[r2SCAN] CdHgTe2 in P3m1, (11-20) surface, 6.9 Å film: IP = 5.52 eV
[r2SCAN] famatinite (Cu3SbS4), Si_Sb defect, 1 out of 4: density of states within about 0.4 eV of the Fermi energy = 0.256 states/eV per atom
[PBE] L12 FeNi3: density of states within about 0.2 eV of the Fermi energy = 0.766 states/eV per atom, mean Fermi velocity ⟨v_F⟩ = 3.165 10⁵ m/s, degree of spin polarisation around E_F = -60.84 %, largest on-site spin moment = 2.899 μB [experiment: ordered moment 2.97 μB (Cu3Au type, for Fe, ordered, neutron diffraction)]
[r²SCAN+D3(BJ)-ATM] rutile tin dioxide, Cl_O defect, 1 out of 32 (remark: doubtful): substitution energy E_sub = 3.84 eV
[HSE06@PBE] Sn3HfO8 in C2/m, N_O defect (site 3 of 3), 1 out of 16: calculated ε(lowest unoccupied) − ε(highest occupied) = 3.090 eV, net spin magnetisation per cell = 1 μB, largest on-site spin moment = 0.305 μB
[revPBE] (10-10) NiAs-type chromium monotelluride surface in P63/mmc, slab thickness = 3.5 Å: work function = 4.32 eV
[PBEsol] (11-20) Al2GaP3 surface in P3m1, slab thickness = 5.8 Å: electron affinity χ = 5.21 eV
[HSEsol] K3NbO8 in I-42m: calculated width of the largest electronic gap close to E_F = 4.503 eV, calculated ε(lowest unoccupied) − ε(highest occupied) = 4.503 eV
[PBE] Ni2HfSi2 in I4/mmm, Zr_Hf defect, 1 out of 5: density of states within about 0.4 eV of the Fermi energy = 0.544 states/eV per atom
[r²SCAN+D3(BJ)] vanadium tetrafluoride (VF4) in P21/c: average layer spacing d_avg = 4.591 Å
[PBE] CoMnAs2 in Pmn21: density of states within about 0.2 eV of the Fermi energy = 0.858 states/eV per atom, degree of spin polarisation around E_F = -59.39 %, largest on-site spin moment = 1.600 μB
[PBE] (11-20) theta-tantalum nitride surface in P-6m2, slab thickness = 4.4 Å: surface energy σ = 3.15 J/m²
[PBEsol] tetragonal rutile vanadium dioxide, Cl_O defect, 1 out of 16: unit-cell edge length a = 4.606 Å, lattice constant c = 2.849 Å, average distance from the dopant site to its 3 nearest neighbors = 2.333 Å, relative change in volume per atom = 4.456 %
[PBEsol] LiGaSSe in Pmn21, Hg substituting for Ga, 1 in 8: unit-cell edge length a = 3.802 Å, lattice parameter b = 8.294 Å, lattice constant c = 5.565 Å, average distance from the dopant site to its 4 nearest neighbors = 2.602 Å, relative change in volume per atom = 0.876 %
[PBE+D3(BJ)] MoSeTe in Pmma, ultrathin sheet, number of layers: 2: electron affinity χ = 3.94 eV
[PBEsol] Na2CdSn in P63/mmc, neutral Na vacancy, 32-atom cell: average displacement of first-nearest-neighbor atoms away from the defect site = -0.162 Å, maximum host-atom displacement = 0.568 Å
[r²SCAN+rVV10] H2MnO2, neutral Mn vacancy in a sheet, 35-atom cell (remark: not the ground state): electron affinity χ = 2.42 eV
[SevenNet-l3i5 (machine-learned potential)] SnGeSi in P3m1, V_Ge^× defect (next to 4 Si), 24-atom simulation cell, with respect to the elemental phases: ΔE_f = 1.26 eV
[r2SCAN] (11-20) ZnCd surface in P-6m2, slab thickness = 10.2 Å (remark: doubtful: it includes the strain energy of another functional's geometry): surface energy σ = 0.57 J/m²
[LDA] (010) Cr3Ti3S surface in Cm, slab thickness = 3.8 Å (remark: doubtful): work function = 3.77 eV
[HSE06@PBE] antimony telluride (Sb2Te3), ultrathin sheet: IP = 5.16 eV
[PET-MAD-S 1.6 (machine-learned potential)] AlGaSbAs in R3m, Se_Sb defect, 1 out of 7: substitution energy E_sub = -0.67 eV
[PBE] Ta2HfC3 in P-3m1: unit-cell edge length a = 3.204 Å, lattice constant c = 7.841 Å
[PW91] lead (Pb), (0001) slab, ≈12 Å thick, Pb → Na substitution at the outermost Pb sites (remark: doubtful): density of states within about 0.2 eV of the Fermi energy = 0.573 states/eV per atom
[r²SCAN+rVV10] Mg2SiGeO6 in R3: direction-averaged hole mass m_h (harmonic mean) = 2.181 m_0
[HSE06@PBE] α-HGaO2 in Pnma, (010) surface, 7.4 Å film: electron affinity χ = 3.71 eV
[HSE06] Cd2MgSe3 in P21: calculated width of the largest electronic gap close to E_F = 2.197 eV, calculated ε(lowest unoccupied) − ε(highest occupied) = 2.197 eV
[PET-OMat-S (machine-learned potential)] MoWGe2Si2 in Cm: incompressibility = 180 GPa
[LDA] (001) B20 manganese monosilicide surface, slab thickness = 4.5 Å: density of states within about 0.2 eV of the Fermi energy = 0.638 states/eV per atom, degree of spin polarisation around E_F = -20.79 %, largest on-site spin moment = 3.206 μB
[PBEsol] diamond cubic Si in Fd-3m, In substituting for Si, 1 in 54: unit-cell edge length a = 5.456 Å, average distance from the dopant site to its 4 nearest neighbors = 2.511 Å, relative change in volume per atom = 1.032 %
[rev-vdW-DF2] fluorite-type CoSi2 in Fm-3m, (110) surface, 5.6 Å film: density of states within about 0.2 eV of the Fermi energy = 0.475 states/eV per atom
[rSCAN] (100) monoclinic gallium oxide surface, slab thickness = 18.2 Å: IP = 7.49 eV